a mean-field microkinetic model on r2SCAN+rVV10//rev-vdW-DF2 (worse than guessing on published processes) predicts that Cu(acac)2/O3 thermal ALD of Cu on the Cu(111) substrate with an extra H2 step ending each cycle (doses: 10 Pa for 2 s then 100 Pa for 10 s then 100 Pa for 10 s, with 5 s purges, acac: acetylacetonate) (remark: this model missed its lab check; the precursor already loosens a ligand as it lands; the model has no sink for the precursor's carbon, so any that stays limits growth; saturation is unsure, as dense layers rebuild the surface; unlimited, CVD-like growth from an endless supply of gas, with solid C favoured) has a net Cu growth per cycle (400 °C) of 99 atoms/nm².